ωB97M-V//ωB97X-D3(BJ) run on dissociation of Co(CO)(NO)(OH2)⁺ into Co(NO)(OH2)⁺ and CO in the gas phase (remark: not checked against measurements; spin-contaminated; a ground state's spin is unsure) finished: dissociation energy at 0 K = 0.88 eV
ωB97M-V//ωB97X-D3(BJ) run on the gas-phase dissociation NbS⁻ → Nb⁻ + S (remark: not checked against measurements; a ground state's spin is unsure; spin-contaminated; an atom's spin-orbit lowering may be too small) finished: dissociation energy at 0 K = 5.76 eV
ωB97M-V//ωB97X-D3(BJ) run on Ir(CO)3⁻ formation by gas-phase elimination of atomic Br from IrBr(CO)3⁻ (remark: not checked against measurements) finished: dissociation energy at 0 K = 2.63 eV
ωB97M-V//ωB97X-D3(BJ) run on gas-phase dissociation Zr(OEt)⁺ → Zr + OEt⁺ (rearranged) (remark: not checked against measurements; an atom's spin-orbit lowering may be too small) finished: dissociation energy at 0 K = 5.05 eV
ωB97M-V//ωB97X-D3(BJ) run on unimolecular decomposition P2H4⁻ → H⁻ + PH2PH in vacuum, parent molecule: diphosphane (remark: not checked against measurements; the ion is at best metastable) finished: dissociation energy at 0 K = 2.24 eV
ωB97M-V//ωB97X-D3(BJ) run on gas-phase dissociation SiH(OEt)2⁺ → Si(OEt)2 + H⁺ (remark: not checked against measurements) finished: dissociation energy at 0 K = 8.96 eV
ωB97M-V//ωB97X-D3(BJ) run on gas-phase dissociation CHF2CHF2⁺ → CHF2⁺ + CHF2, parent molecule: 1,1,2,2-tetrafluoroethane (remark: not checked against measurements) finished: dissociation energy at 0 K = 1.20 eV
ωB97M-V//ωB97X-D3(BJ) run on gas-phase dissociation In(MeCp)⁺ → In⁺ + MeCp (remark: not checked against measurements; a structure keeps a stray imaginary mode) finished: dissociation energy at 0 K = 1.31 eV
ωB97M-V//ωB97X-D3(BJ) run on gas-phase dissociation V(iPr)Cl3⁺ (rearranged) → V(iPr)Cl2 + Cl⁺ (remark: not checked against measurements) finished: dissociation energy at 0 K = 8.11 eV
ωB97M-V//ωB97X-D3(BJ) run on gas-phase dissociation Sn(vinyl)4⁺ → Sn(vinyl)3⁺ + C2H3 (remark: not checked against measurements) finished: dissociation energy at 0 K = 0.87 eV
ωB97M-V//ωB97X-D3(BJ) run on unimolecular decomposition AlFCl⁻ → Cl⁻ + AlF in vacuum (remark: not checked against measurements) finished: dissociation energy at 0 K = 1.42 eV
ωB97M-V//ωB97X-D3(BJ) run on gas-phase dissociation SnMe2(vinyl)⁺ → SnMe(vinyl)⁺ + CH3 (remark: not checked against measurements) finished: dissociation energy at 0 K = 3.03 eV
ωB97M-V//ωB97X-D3(BJ) run on removal of one neutral hydrogen atom from ZnH(OH)⁺ in vacuum to leave Zn(OH)⁺ (remark: not checked against measurements) finished: dissociation energy at 0 K = 1.53 eV
ωB97M-V//ωB97X-D3(BJ) run on removal of one neutral fluorine atom from CF3CF2CH3⁺ in vacuum to leave CH3CFCF3⁺, parent molecule: 1,1,1,2,2-pentafluoropropane (remark: not checked against measurements) finished: dissociation energy at 0 K = 2.13 eV
ωB97M-V//ωB97X-D3(BJ) run on the gas-phase dissociation ZrCl4(PH3)⁻ → ZrCl3(PH3) + Cl⁻ (remark: not checked against measurements) finished: dissociation energy at 0 K = 2.69 eV
ωB97M-V//ωB97X-D3(BJ) run on gas-phase dissociation SnMe(vinyl)⁻ → Sn(vinyl)⁻ + CH3 (remark: not checked against measurements) finished: dissociation energy at 0 K = 2.27 eV
ωB97M-V//ωB97X-D3(BJ) run on gas-phase dissociation Hf(NMe2)3(OH)⁻ → Hf(NMe2)2(OH)⁻ + NMe2 (remark: not checked against measurements; more diffuse functions might bind the anion more; the ion is at best metastable) finished: dissociation energy at 0 K = 3.17 eV
ωB97M-V//ωB97X-D3(BJ) run on removal of one neutral fluorine atom from CF3Br⁺ in vacuum to leave CF2Br⁺ (remark: not checked against measurements; a structure keeps a stray imaginary mode) finished: dissociation energy at 0 K = 2.28 eV
ωB97M-V//ωB97X-D3(BJ) run on gas-phase dissociation CuCl(vtms)⁻ → Cu(vtms) + Cl⁻, vtms: vinyltrimethylsilane (remark: not checked against measurements) finished: dissociation energy at 0 K = 2.31 eV
ωB97M-V//ωB97X-D3(BJ) run on unimolecular decomposition TaO2Cl⁻ → Cl⁻ + TaO2 in vacuum (remark: not checked against measurements) finished: dissociation energy at 0 K = 3.84 eV
ωB97M-V//ωB97X-D3(BJ) run on the gas-phase dissociation IrOF2⁺ → IrF2⁺ + O (remark: not checked against measurements) finished: dissociation energy at 0 K = 4.02 eV
ωB97M-V//ωB97X-D3(BJ) run on gas-phase dissociation GaMe2(vinyl)⁺ → GaMe2⁺ + C2H3 (remark: not checked against measurements) finished: dissociation energy at 0 K = 0.85 eV
ωB97M-V//ωB97X-D3(BJ) run on gas-phase fragmentation of the rearranged CBr2I2⁺ cation to Br⁺ and neutral CBrI2 (remark: not checked against measurements) finished: dissociation energy at 0 K = 4.73 eV
ωB97M-V//ωB97X-D3(BJ) run on gas-phase dissociation InBr3(OMe2)⁺ → InBr2(OMe2) + Br⁺ (remark: not checked against measurements) finished: dissociation energy at 0 K = 5.67 eV